{"formula": "Ti-site co-substituted CaTiO3 perovskite (1 Y + 1 Nb, 8-f.u. cell)", "case": "lowest arrangement found, stress-free, space group P1, pseudocubic axes a ≤ b ≤ c", "xc": "DFT-PBEsol", "remark": "not checked against measurements; includes local shifts around the defects", "mean polar displacement of Ti along a [Å]": 0.040, "mean polar displacement of Ti along b [Å]": 0.015, "mean polar displacement of Ti along c [Å]": 0.014}
{"formula": "HfO2 on Si(001) with an interfacial SiO2 layer", "case": "O atom (bonded to 3 Hf at 1.95 to 2.23 Å; 0.1 Å into the amorphous SiO2 from the SiO2/HfO2 interface nearest the channel's lower face) in a stack", "xc": "DFT-HSE06", "remark": "one small model of the interface", "intrinsic-atomic-orbital (IAO) charge of O (ground state) [e]": -0.72}